Computed values

formula  space group  system  functional  remark  result
amorphous In-Ga-Zn oxide (In:Ga:Zn = 3:2:1)  -  O atom (bonded to 2 In, 1 Ga and 1 Zn; to 1 In, 1 Ga and 1 Zn without the defect; 2.43 Å from the defect) at interstitial H (charge -1; as H on metal; nearest metals In at 1.9 Å, In at 1.9 Å, Zn at 2.3 Å, In at 2.7 Å and Ga at 3.3 Å)  DFT-r2SCAN  not checked against measurements; a learned potential made the glass; usually not the lowest form at this charge; without the cell's charged background, about 0.2 eV higher per unit of positive charge; with the core hole its sign may differ  initial-state O 1s binding-energy shift (relative to its element's mean in the defect-free film) 0.56 eV; initial-state O 1s binding-energy shift (relative to the same atom without the defect) 0.17 eV
bare (0001)-oriented Ru  -  band of the antisymmetric N-C stretch of CH3 bonded to N (mixed with the rock of CH3 bonded to N; the lower in wavenumber of 2 such; one mode per cell) at the reacting site after the step Hf(NMe2)4 → Hf(NMe2)3* + NMe2*, cell area 1.0 nm²  DFT-PBEsol  not checked against measurements; the product may have lower forms  infrared intensity (per cell, field normal to the surface) 0.0 km/mol
β-gallium(III) oxide  C2/m, monoclinic  lithium substituting for gallium (Li_Ga), charge -2, at a 6-fold site of Ga, Cs symmetry, atom: the defect's Li, with 6 O as neighbours  DFT-r2SCAN  -  single-atom (Einstein) wavenumber (stiffest axis, with all other atoms held) 432 cm-1; single-atom (Einstein) wavenumber (middle axis, with all other atoms held) 401 cm-1; single-atom (Einstein) wavenumber (softest axis, with all other atoms held) 334 cm-1
oxygen vacancy with an added fluorine atom near the interface of amorphous SiO₂ deposited on β-Ga₂O₃(2̄01)  -  depth 1.0 Å in β-Ga₂O₃ (from interface 1)  DFT-HSE06  one site in one model; shallow levels aren't counted  stable charge with the Fermi level at the VBM of β-Ga2O3 1 e; stable charge with the Fermi level at the CBM of β-Ga2O3 0.00 e
ZnTe (F-43m) with Cl on 6.25% of the Te sites (1.1×10²¹ cm⁻³)  -  periodic array of neutral dopants, at the undoped r2SCAN+rVV10 lattice, no spin-orbit coupling  LAK on r2SCAN geometries  the same calculation in HSE06 missed its lab check  calculated change in the band gap (undoped host with as many electrons in jellium) -0.010 eV
amorphous Ga-Zn oxide (Ga:Zn = 5:1)  -  Ga atom (bonded to 5 O at 1.90 to 1.96 Å) (the higher in coupling of 2 such), defect-free, quenched sample 4  LAK on r2SCAN geometries  such values missed their lab check; a learned potential made the glass  quadrupole coupling C_Q of ⁷¹Ga 19.4 MHz
(C5H5)Al(N(CH₃)₂)(a) → Al(N(CH₃)₂)(a) + C5H5(a) over Al/Ru-terminated RuAl(110)  -  -  r2SCAN+rVV10//rev-vdW-DF2  the same calculation in rev-vdW-DF2 missed its lab check; an adsorbate's ring lies on the surface, and has nearly left its metal; the slab's lower magnetic state isn't used  activation barrier from the adsorbed reactant 0.44 eV
Al(N(CH₃)₂)F₂(ads) on Al-terminated ZrAl₃(110) in the D0₂₃ structure  -  -  r2SCAN+rVV10//rev-vdW-DF2  the same calculation in rev-vdW-DF2 missed its lab check  adsorption energy (negative if bound) -2.92 eV; formation energy (against Al(s), CH4(g), NH3(g), HF(g) and H2(g)) -3.71 eV
TiSi2  Cmcm  Be on Ti's site, rich limits set by the pure elements or spontaneous vacancies, ignoring other compounds  RPBE on r2SCAN geometries  not checked against measurements  solution energy (Ti-rich, Be from bulk Be) 3.40 eV; solution energy (Si-rich, Be from bulk Be) 2.02 eV
non-crystalline In-Ga oxide of metal composition In:Ga = 1:2  -  In atom (bonded to 6 O; 3.50 Å from the defect) at an O vacancy holding two H (charge +2; as one H on metal and a hydroxyl; the missing O was bonded to 2 Ga; nearest metals Ga at 1.8 Å, Ga at 2.0 Å, Ga at 2.7 Å, In at 3.3 Å and In at 3.5 Å)  HSE06 on r2SCAN geometries  such values missed their lab check, which had only other elements; a learned potential made the glass  quadrupole coupling C_Q of ¹¹⁵In -127 MHz
C on Si's site near the interface of pseudomorphic Si0.75Ge0.25 on Si(001)  -  2.1 Å into the Si0.75Ge0.25 from interface 1, at a site bonded to 4 Si, Fermi level at the VBM of Si0.75Ge0.25, against graphite and Si  HISS  one site in one model; not checked against measurements  formation energy (charge 0) 1.82 eV
amorphous In-Zn oxide (In:Zn = 1:3)  -  Zn atom (bonded to 3 O and 1 H; to 4 O without the defect; 1.91 Å from the defect) at an O vacancy holding two H (charge +2; as one H on metal and a hydroxyl; the missing O was bonded to 4 Zn; nearest metals Zn at 1.9 Å, Zn at 1.9 Å, Zn at 2.1 Å, Zn at 3.2 Å and Zn at 3.4 Å)  DFT-r2SCAN  not checked against measurements; a learned potential made the glass; without the cell's charged background, about 0.2 eV higher per unit of positive charge; with the core hole its sign may differ  initial-state Zn 1s binding-energy shift (relative to its element's mean in the defect-free film) 0.77 eV; initial-state Zn 1s binding-energy shift (relative to the same atom without the defect) 0.98 eV
amorphous In-Ga-Zn oxide (In:Ga:Zn = 1:2:1)  -  Zn atom (bonded to 4 O; 3.16 Å from the defect) at interstitial H (charge -1; as H on metal; nearest metals Ga at 1.6 Å, Zn at 2.1 Å, In at 2.8 Å, Zn at 3.0 Å and Zn at 3.2 Å)  DFT-r2SCAN  such values missed their lab check; a learned potential made the glass; usually not the lowest form at this charge  quadrupole coupling C_Q of ⁶⁷Zn 30.0 MHz; field-gradient asymmetry η 0.51
bare monoclinic HfO2(001)  -  surface Hf atom (bonded to 4 O, and to 2 Cl of the adsorbate; 0.8 Å below the adsorbate-free surface's top heavy atom) beside reacted TaCl5 (split into Cl4Ta (on Hf and O) and Cl (on Hf)), coverage 0.95 per nm²  PBEsol ΔSCF on r2SCAN+rVV10 geometries  its lab check passed, but had no case like this; the surface is metastable, as it has a lower form; its calibration, in a metal, may not carry over; other products may be lower; less sure for a transition metal in a compound  core-level Hf 4f7/2 binding energy (from the vacuum level of the adsorbate-free surface, calibrated to one measured line) 21.99 eV
one Pt atom on free-standing pristine monolayer 1H-MoS2, at 6% biaxial tension  -  where it lands, in a periodic sheet of 81 atoms  HSE06+rVV10 on r2SCAN+rVV10 geometries  -  highest filled level relative to the vacuum (on the atom's side) -5.91 eV; lowest empty level relative to the vacuum (on the atom's side) -5.10 eV
wurtzite AlN  P63mc  Hf on Al's site next to interstitial H, charge 0, Cs symmetry, local vibrational mode: the highest of 3, mainly a stretch of Hf-H  RPBE at r2SCAN's lattice  -  harmonic wavenumber 1831 cm-1
GaN(101̄0) terminated by one NH₂ per top Ga and one H per top N, after NH₂→Br substitution of 6.1 per nm²  -  reaction NH2(surface) + HBr(g) → Br(surface) + NH3(g), 0.99 nm² surface cell  r2SCAN+rVV10  not checked against measurements  mean reaction energy (from zero up to this coverage) -0.88 eV; mean reaction energy (from 4.1 per nm² up to this coverage) -0.49 eV
hafnium silicate  I4₁/amd, tetragonal  nitrogen–aluminum complex (N_O–Al_Si), charge +3, spin 1/2, about C1 symmetry, nucleus: N with 1 O at 1.16 Å, part of the defect and with the most spin  DFT-HSE06  -  net p spin on the atom (in its PAW sphere) 0.499 electrons
cubic yttria  Ia3̄, cubic  vacancy–germanium complex (V_O–Ge_Y), charge +1, on the Y site with 6 O at 2.25 to 2.33 Å, atom: Ge with 3 O at 1.92 to 1.96 Å, part of the defect  r2SCAN ΔSCF  such values missed their lab check  core-level Ge 2p binding-energy shift (relative to Ge on Y's site at charge +1) -1.34 eV; initial-state part of the Ge 2p shift (relative to Ge on Y's site at charge +1) -0.98 eV; final-state (screening) part of the Ge 2p shift (relative to Ge on Y's site at charge +1) -0.36 eV
Na interstitial near the amorphous HfO₂/amorphous In₃GaZn₂O₈ interface  -  0.5 Å into the amorphous In3GaZn2O8 from interface 2, bonded to 5 O + 1 Zn at charge +1  TASK  one site in one model; shallow levels aren't counted; includes a wider rearrangement of the stack  stable charge across the gap of amorphous In3GaZn2O8 1 e
gaseous Ti(NMe2)3(OSiH3)  -  name: tris(dimethylamido)(siloxo)titanium  ωB97M-V//ωB97X-D3(BJ)  -  Ti 3d share of the extra electron's orbital in the relaxed anion 89 %; root-mean-square radius of the extra electron's orbital in the relaxed anion 1.2 Å
the aqueous cleavage of the In-N bond of In(OH)2(H2O)-NH2 (a cluster model of InN) by H3PO4  -  3 further explicit waters, etchant at 1 mol/L, a path on which the metal first binds the new group  LC-ωPBE-D3(BJ)/SMD//B3LYP-D4  this method missed its lab check; the metal has fewer neighbors than in many solids, so may react far more easily than its film; the metal may hold too few waters; ωB97M-V's barriers on metals are below measured ones  log10 of the Eyring rate per bond in s⁻¹ (25 °C, 1 mol/L of etchant) 2.4
homogeneous gas reaction in which Ru(CO)₄ oxidatively adds H₂S to afford RuH(SH)(CO)₄  -  -  PW6B95-D3(BJ)//ωB97X-D3(BJ)  the same calculation in ωB97M-V missed its lab check on transition metals' reaction enthalpies  reaction enthalpy at 298 K -103.8 kJ/mol
baddeleyite (zirconium dioxide)  -  sulfur substituting for oxygen (S_O), charge +3, spin 1/2, on the O site with 3 Zr at a mean 2.09 Å, about C1 symmetry, nucleus: Zr with 7 O at 2.02 to 2.38 Å, 3.46 Å from the atom with the most spin  PBEsol on HSE06 geometries  this charge is never the stable one; the isotropic part lacks core polarization  axial ⁹¹Zr hyperfine coupling b (A∥ = a + 2b) -1.99 MHz